[hybrid DFT (HSE06)] MgO, Ag_Mg defect, charge 0, spin 1/2, about D4h symmetry, nucleus: Ag with 6 O at 2.14 to 2.26 Å, part of the defect and with the most spin (remark: transition-metal guests' couplings missed their lab check; the orbital term is left out, and may be large): isotropic ¹⁰⁷Ag hf constant = 96.9 MHz, (A∥ − A_iso)/2 for ¹⁰⁷Ag = -36.1 MHz
[hybrid DFT (HSE06)] α-Al2O3 (R-3c), Ag on Al's site, charge -1, spin 1/2, about C1 symmetry, nucleus: Ag with 6 O at 2.02 to 2.31 Å, part of the defect and with the most spin (remark: transition-metal guests' couplings missed their lab check; the orbital term is left out, and may be large): isotropic ¹⁰⁷Ag hf constant = 95.2 MHz, (A∥ − A_iso)/2 for ¹⁰⁷Ag = -36.5 MHz